Calculated properties

1. dimerized Si(100)-(2×1) surface saturated with one Cl atom per dimer atom, tricarbonyl(trimethylenemethane)ruthenium adsorbed, 1.18 nm² periodic slab model: ωB97M-V//r2SCAN+rVV10 (remark: not checked against measurements) adsorption energy for molecular (undissociated) adsorption, negative if favourable -0.40 eV
2. (0001) surface of wurtzite CoO bearing 5.7 bridging OH groups per square nanometre, representing cobalt native oxide, tricarbonyl(trimethylenemethane)ruthenium adsorbed on a full inhibitor layer of (dimethylamino)trimethylsilane (bound by SiMe3(NMe2) + H* → SiC3H9* + C2H7N; 2.8 per nm²), 1.40 nm² periodic slab model: optB88-vdW//r2SCAN+rVV10 (remark: not checked against measurements; this method nearly closes the oxide's gap) adsorption energy for molecular (undissociated) adsorption, negative if favourable -0.50 eV
3. amorphous SiO2 with 4.1×10¹⁴ OH/cm², MoCl5 adsorbed on a full inhibitor layer of octylphosphonic acid (bound by OctPO3H2 + OH* → PC8H18O3* + H2O; 4.1 per nm²), 1.45 nm² periodic slab model: HSE06-D3(BJ)//r2SCAN+rVV10 (remark: not checked against measurements; one patch of a glass that a learned potential made; the slab has a lower form) adsorption energy for molecular (undissociated) adsorption, negative if favourable -0.64 eV
4. clean W(110), TaCl5 adsorbed on a full inhibitor layer of aniline (bound by aniline → C6H6N* + ½ H2; 2.7 per nm²), 1.48 nm² periodic slab model: rev-vdW-DF2//r2SCAN+rVV10 (remark: not checked against measurements) adsorption energy for molecular (undissociated) adsorption, negative if favourable -1.05 eV
5. chlorinated m-HfO2(-111) (2.3 terminal Cl/nm², 6.9 bridging Cl/nm²), tetrakis(dimethylamido)hafnium adsorbed, 1.31 nm² periodic slab model: optB88-vdW//r2SCAN+rVV10 (remark: not checked against measurements; includes the strain of a crowded layer) adsorption energy for molecular (undissociated) adsorption, negative if favourable -0.94 eV
6. a-Al2O3 with 7.2 F/nm², bis(ethylcyclopentadienyl)ruthenium adsorbed on a full inhibitor layer of aniline (bound by aniline → aniline*; 0.9 per nm²), 1.11 nm² periodic slab model: HSE06-D3(BJ)//r2SCAN+rVV10 (remark: not checked against measurements; one patch of a glass that a learned potential made; the slab has a lower form) adsorption energy for molecular (undissociated) adsorption, negative if favourable -1.00 eV
7. bare TiN(100) surface, Co(CO)3(NO) adsorbed, 1.16 nm² periodic slab model: r2SCAN+rVV10 (remark: not checked against measurements; its electronic state is in doubt; the adsorbed molecule has a nearly broken bond) adsorption energy for molecular (undissociated) adsorption, negative if favourable -2.66 eV
8. bare TiSi2 (C54) (001), (2,4-dimethylpentadienyl)(ethylcyclopentadienyl)ruthenium adsorbed, 1.57 nm² periodic slab model: optB88-vdW//r2SCAN+rVV10 (remark: not checked against measurements; its electronic state is in doubt; the adsorbed molecule has a nearly broken bond; the slab has a lower form) adsorption energy for molecular (undissociated) adsorption, negative if favourable -2.72 eV
9. hydroxylated wz-ZnO(0001) slab with a bridging OH surface density of 5.6 nm⁻², tetrakis(ethylmethylamido)hafnium adsorbed, 1.08 nm² periodic slab model: r2SCAN+rVV10 (remark: not checked against measurements; includes a rearrangement of the surface; the polar slab has an unscreened field) adsorption energy for molecular (undissociated) adsorption, negative if favourable -3.34 eV
10. clean Ru(0001), RuO4 adsorbed on a full inhibitor layer of (dimethylamino)dimethyl(octyl)silane (bound by SiMe2(nOct)(NMe2) → SiC12H28N* + ½ H2; 1.9 per nm²), less one molecule per cell,, 1.57 nm² periodic slab model: r2SCAN+rVV10 (remark: not checked against measurements; the reference layer relaxed to a lower form) adsorption energy for molecular (undissociated) adsorption, negative if favourable -4.35 eV
11. amorphous WO3 surface bearing 4.1 OH groups per square nanometer, a model of the native oxide on W metal, MoO2Cl2 adsorbed on a full inhibitor layer of butylphosphonic acid (bound by BuPO3H2 + OH* → PC4H10O3* + H2O; 1.4 per nm²), less one molecule per cell,, 1.46 nm² periodic slab model: optB88-vdW//r2SCAN+rVV10 (remark: not checked against measurements; one patch of a glass that a learned potential made) adsorption energy for molecular (undissociated) adsorption, negative if favourable -0.87 eV
12. clean Cu(111), dicarbonyl(cyclopentadienyl)(ethyl)ruthenium adsorbed on a full inhibitor layer of butanethiol (bound by BuSH → C4H9S* + ½ H2; 6.1 per nm²), less one molecule per cell,, 1.48 nm² periodic slab model: r2SCAN+rVV10 (remark: not checked against measurements) adsorption energy for molecular (undissociated) adsorption, negative if favourable -0.53 eV
13. β-Si3N4(0001) with 6.0 OH and 6.0 NH per nm², carrying the product of O-H* + Mo(NtBu)2(NMe2)2 → O-Mo(NtBu)2(NMe2)* + HNMe2, H2 adsorbed, 1.50 nm² cell: optB88-vdW//r2SCAN+rVV10 (remark: not checked against measurements; the precursor's own reaction is doubtful; the slab has a lower form) adsorption energy for molecular (undissociated) adsorption, negative if favourable -0.10 eV
14. clean Co(0001), MoCl5 adsorbed on a full inhibitor layer of butanal (bound by butanal → C4H7O* + ½ H2; 6.1 per nm²), 1.47 nm² periodic slab model: rev-vdW-DF2//r2SCAN+rVV10 (remark: not checked against measurements; the adsorbed precursor is ionized, so this holds only at about one per cell) adsorption energy for molecular (undissociated) adsorption, negative if favourable -0.87 eV
15. clean Pt(111), H2O adsorbed on a full inhibitor layer of bis(dimethylamino)dimethylsilane (bound by SiMe2(NMe2)2 → SiC6H17N2* + ½ H2; 1.2 per nm²), 1.67 nm² periodic slab model: rev-vdW-DF2//r2SCAN+rVV10 (remark: r2SCAN+rVV10 missed its lab check on layers' densities and losses) adsorption energy for molecular (undissociated) adsorption, negative if favourable -0.46 eV
16. Si0.5Ge0.5(100), with OH on each dimer's Si and H on its Ge, on alternate sides of the row, bis(ethylcyclopentadienyl)ruthenium adsorbed on a full inhibitor layer of (dimethylamino)trimethylsilane (bound by SiMe3(NMe2) + H* → SiC3H9* + C2H7N; 3.3 per nm²), 1.22 nm² cell: rev-vdW-DF2//r2SCAN+rVV10 (remark: not checked against measurements; one random arrangement of the alloy) adsorption energy for molecular (undissociated) adsorption, negative if favourable -0.49 eV
17. hydroxylated monoclinic ZrO2(-111), with 4.5 bridging OH per nm², carrying the product of O-H* + RuCpEt(CO)2 → O-RuEt(CO)2* + CpH, H2 adsorbed, 1.33 nm² cell: ωB97M-V//r2SCAN+rVV10 (remark: not checked against measurements; the reference surface relaxed to a lower form) adsorption energy for molecular (undissociated) adsorption, negative if favourable -0.10 eV
18. bare TiC(100) surface, (cyclopentadienyl)tris(dimethylamido)hafnium adsorbed, 1.21 nm² periodic slab model: r2SCAN+rVV10 (remark: not checked against measurements) adsorption energy for molecular (undissociated) adsorption, negative if favourable -1.64 eV
19. 0.50 ML O/Mo(110) in the (2×1) phase (3-fold hollow sites), tetrakis(dimethylamido)hafnium adsorbed on a full inhibitor layer of butanethiol (bound by BuSH → C4H9S* + ½ H2; 5.0 per nm²), less one molecule per cell,, 1.82 nm² periodic slab model: rev-vdW-DF2//r2SCAN+rVV10 (remark: not checked against measurements; the reference layer relaxed to a lower form) adsorption energy for molecular (undissociated) adsorption, negative if favourable -0.61 eV